MgMo2O4 (space group Fd-3m), (110) surface, against: GaAs / r2SCAN+U+rVV10 (remark: from the mean of two faces 0.9 eV apart; about 0.6 eV more on a face of like energy) / E_vac − E_VBM (semilocal DFT): 4.67 eV / semilocal EA: 1.51 eV / VBO for holes coming from GaAs (non-hybrid DFT): -0.46 eV / lowest charge injection barrier from GaAs with no hybrid-functional correction: -0.46 eV
(010) Ca₃Al₃N₅ surface (space group No. 2) / r2SCAN+rVV10 / E_vac − E_VBM (semilocal DFT): 4.22 eV / semilocal EA: 1.05 eV
(110) MgGa₂SiN₄ surface (space group No. 31), atoms: as cut / r2SCAN+rVV10 / E_vac − E_VBM (semilocal DFT): 5.36 eV / semilocal EA: 1.76 eV
MgAl2SiN4 (space group I-42m), (102) surface / r2SCAN+rVV10 / E_vac − E_VBM (semilocal DFT): 6.12 eV / semilocal EA: 2.35 eV
Sr3Al2O6 (space group I4/mmm), (100) surface / r²SCAN / E_vac − E_VBM (semilocal DFT): 3.94 eV / semilocal EA: 1.27 eV
(110) CuAlTeSe surface (space group No. 24) / r²SCAN / E_vac − E_VBM (semilocal DFT): 5.23 eV / semilocal EA: 3.99 eV
(102̄) Zn₂TeI₃ surface (space group No. 14), against: TiO2 / r2SCAN+rVV10 / E_vac − E_VBM (semilocal DFT): 6.51 eV / semilocal EA: 4.30 eV
(011) LiCN surface (space group No. 62) / r²SCAN / E_vac − E_VBM (semilocal DFT): 7.84 eV / semilocal EA: 1.71 eV
(101̄0) Sc₂MoO₆ surface (space group No. 150) / r2SCAN+rVV10 / E_vac − E_VBM (semilocal DFT): 8.41 eV / semilocal EA: 5.73 eV
Cd5OS4 (space group Cmc21), (110) surface / r2SCAN+rVV10 (remark: about 0.4 eV more on a face of like energy) / E_vac − E_VBM (semilocal DFT): 6.13 eV / semilocal EA: 5.23 eV
CaGe2O5 (space group P-1), (110) surface / r²SCAN / E_vac − E_VBM (semilocal DFT): 7.20 eV / semilocal EA: 3.73 eV
(001) monoclinic Sr₂SiO₄ surface, atoms: as cut / r2SCAN+rVV10 / E_vac − E_VBM (semilocal DFT): 4.10 eV / semilocal EA: -1.33 eV